The band of the Mo-Cl stretch of Cl bonded to Mo (one mode per cell) at the reacting site before the step O-MoCl3(OH)* + H2O → O-MoCl2(OH)2* + HCl (earlier: MoCl5 binds at O-H and loses Cl as HCl, then H2O replaces the grafted group's Cl with OH, releasing HCl) on hydroxylated (101) face of α-cristobalite SiO2 with 4.9 OH nm⁻² present as single silanols (cell covering 1.6 square nanometres) was studied in DFT (PBEsol) (remark: not checked against measurements; less sure, as it couples to atoms that were held), where its infrared intensity (per cell, field normal to the surface) equals 41 km/mol.
Within ωB97M-V/SMD//B3LYP-D4, the first intermediate in the aqueous cleavage of the Si-O bond of Si(OSiH3)(OH)2-OH (a cluster model of SiO2) by HF2⁻ with NH4⁺ (3 further explicit waters, etchant at 1 mol/L, its parts already together, associative path; at this point: adduct) is found to have a Si-O Wiberg bond order (bond to the leaving group) of 0.66, an intrinsic atomic orbital charge on the central Si of 1.90 e, an intrinsic atomic orbital charge on the leaving O of -0.88 e and a Si-F Wiberg bond order (new bond) of 0.45.
F adsorbed on clean Pd(111), coverage 1.3 nm⁻² (simulation cell with a 0.79 nm² cross-section parallel to the surface) was studied in r²SCAN+rVV10 (remark: from a provisional projection; its electronic state is in doubt; r2SCAN+rVV10's magnetism here may be an artefact), where its mean ICOHP of the intact back bonds to Pd before the modification (surface Pd bonded to 1 F of the added atoms) equals -0.91 eV and its mean ICOHP of the intact back bonds to Pd after the modification (surface Pd bonded to 1 F of the added atoms) equals -0.84 eV.
Within HSE06 hybrid DFT, a silicon vacancy near the interface of SiO2 with the (001) surface of relaxed Si0.25Ge0.75 (1.0 Å into the Si0.25Ge0.75 from interface 1, at a site bonded to 1 Ge + 1 O + 2 Si) (remark: one site in one model; one charge is only metastable; a nearby site is lower; a lower state of another sort isn't counted; includes a wider rearrangement of the stack; its rebonding leaves an atom further out short of a bond; this method missed its lab check) is found to have a transition level above valence band of Si0.25Ge0.75 (+1/0) of -0.37 eV, a transition level below conduction band of Si0.25Ge0.75 (+1/0) of 1.20 eV, a transition level above valence band of amorphous SiO2 (+1/0) of 3.99 eV and a transition level below conduction band of amorphous SiO2 (+1/0) of 3.48 eV.
Within r2SCAN meta-GGA, Co on Ga's site in Ga3AlP4 (space group P-43m) (an ordered alloy) is found to have a Bader charge of the Co atom (defect charge +1) of 0.43 e, a Bader charge of the Co atom (defect charge -1) of 0.60 e and a Bader charge of the Co atom (defect charge -2) of 0.42 e.
Within r2SCAN meta-GGA, a Ga dangling bond (backed by two Sb and one O) near the interface of Al2O3 on Ga-terminated GaSb(001) (0.2 Å into the GaSb from interface 1, the upper cation-terminated (001) face of GaSb against Al2O3, total charge 0, reaction: Ga• + H2O → Ga-OH + H) (remark: one path at one site in one model; more than one step, with one saddle converged; the released atom ends up bonded, not free; not checked against measurements) is found to have an energy of the transition state relative to the neutral dangling bond alone and H2O in the gas of 0.49 eV.
Within HSE06 hybrid DFT, an iridium interstitial (Ir(i)) in 4H-SiC (4H polytype, charge +2, spin 1/2, about Cs symmetry, nucleus: Si with 4 C at 1.76 to 2.04 Å and 1 Ir at 2.18 Å, 2.18 Å from the atom with the most spin) (remark: this charge is never the stable one; sensitive to the k-mesh) is found to have a net spin on the atom (in its Voronoi cell) of 0.031 electrons, a net s spin on the atom (in its PAW sphere) of 0.001 electrons, a net p spin on the atom (in its PAW sphere) of 0.018 electrons and a net d spin on the atom (in its PAW sphere) of -0.001 electrons.
The reaction O-H* + Sn(OMe)4 → O-Sn(OMe)3* + MeOH (first ligand exchange) on α-Al2O3(0001) hydroxylated to 15.3 bridging OH/nm² (calculated in a cell of 1.37 square nanometers) was studied in r²SCAN+rVV10 (remark: charges from the smooth valence density), where its Bader charge of the reacting Sn atom at the transition state equals 2.46 e.
An ordered alloy with Pb on 1 of 16 Cu sites in Cu (space group Fm-3m) (neutral Cu15Pb cell of symmetry Im-3m) was studied in r2SCAN meta-GGA, where its mean lattice constant a (of the host's cell) equals 3.665 Å.
Hf0.5Zr0.5O2 + 9.38 at.% Ga + 9.38 at.% V (cation basis), orthorhombic Pbca, antipolar (no applied stress, one SQS realization with cell contents Hf13Zr13Ga3V3O64) was studied in DFT (PBEsol) (remark: not checked against measurements), where its shortest edge of the pseudocubic cell equals 4.957 Å, its middle edge of the pseudocubic cell equals 5.021 Å and its longest edge of the pseudocubic cell equals 5.187 Å.
Within HSE06 on r²SCAN geometries, an In atom (with a share of the trapped electrons; neighbours O at 2.16, 2.19, 2.24 and 2.24 Å; nearest metal In at 3.16 Å; 1.96 Å from the defect) at an O vacancy holding one H (charge -1; as H on metal; the missing O was bonded to 3 In and 1 Zn; nearest metals In at 2.0 Å, In at 2.0 Å, Zn at 2.3 Å, In at 2.7 Å and Zn at 3.2 Å) in non-crystalline In–Ga–Zn oxide with [In]:[Ga]:[Zn] = 4:2:3 (remark: such values missed their lab check, which had only other elements; a learned potential made the glass; it may ionize in a larger cell; metals trap two of the electrons, and in HSE06 such forms are almost never as stable as charge +1) is found to have a quadrupole coupling C_Q of ¹¹⁵In of 295 MHz and a field-gradient asymmetry η of 0.25.
SiH3CH3* → SiH2CH3* + H* on O-precovered, Si-terminated tetragonal MoSi2(112) (12.1 O/nm²) (1.24 nm² of surface per periodic cell) was studied in r²SCAN+rVV10//rev-vdW-DF2 (remark: the same calculation in rev-vdW-DF2 missed its lab check on clean surfaces' barriers; the layer has a lower arrangement that the search missed; the surface itself rearranges; may include a further rebuilding of the surface; it binds differently on the clean surface), where its energy of the transition state less that on the clean surface, both relative to the gas equals 0.85 eV.
an O vacancy with added F near the interface of monoclinic HfO2(001) on amorphous SiO2 (located in the monoclinic-phase HfO2, 0.2 Å off interface #1) was studied in TASK (remark: one site in one model; the defect moves or rebonds away from this site; includes a wider rearrangement of the stack; its depth differs with its charge; the same calculation in HSE06 missed its lab check), where its transition level above valence band of monoclinic HfO2 (+1/-1) equals 4.25 eV.
Within r2SCAN meta-GGA, an In atom (neighbours O at 2.00, 2.08, 2.09, 2.15 and 2.59 Å; nearest metal Zn at 3.06 Å; 3.72 Å from the defect) at an O vacancy (charge +1; the missing O was bonded to 3 In; nearest metals In at 2.2 Å, In at 2.3 Å, In at 2.8 Å, Zn at 3.6 Å and In at 3.7 Å) in non-crystalline In–Ga–Zn oxide with [In]:[Ga]:[Zn] = 10:1:1 (remark: not checked against measurements; a learned potential made the glass; it may ionize in a larger cell; this method's Ga and In couplings were 30 to 70% too small in two measured radicals; the isotropic part lacks core polarization; this form is never the stable one in HSE06) is found to have an isotropic ¹¹⁵In hyperfine coupling of 80.0 MHz, a principal ¹¹⁵In hyperfine value (smallest in size) of 79.0 MHz, a principal ¹¹⁵In hyperfine value (middle in size) of 79.9 MHz and a principal ¹¹⁵In hyperfine value (largest in size) of 81.2 MHz.
H loss from SiH2I2* to give SiHI2* and H* on the Si-terminated (110) facet of Mo3Si already carrying 8.9 Cl adatoms per nm² (1.35 nm² of surface per periodic cell) was studied in harmonic transition-state theory on optB88-vdW//rev-vdW-DF2 (remark: the same calculation in rev-vdW-DF2 missed its lab check on clean surfaces' barriers; it may split as it lands; the barrier may be too high, as the path starts above the reactants' lowest state; the surface itself rearranges; the layer rearranges into a higher form than its reference, and a lower one may exist), where its log10 of the forward rate constant in s⁻¹ (200 °C) equals -16.7, its log10 of the forward rate constant in s⁻¹ (300 °C) equals -11.7 and its log10 of the forward rate constant in s⁻¹ (400 °C) equals -8.2.
Within PBEsol ΔSCF on r²SCAN+rVV10 geometries, an N atom (bonded to 2 H and N; donating 2 H bonds to O) of intact adsorbed N2H4 on bare anatase-phase TiO2 (101) substrate (at a coverage of 0.86/nm²) is found to have a core-level N 1s binding energy (from the vacuum level of the adsorbate-free surface, calibrated to one measured line) of 405.04 eV.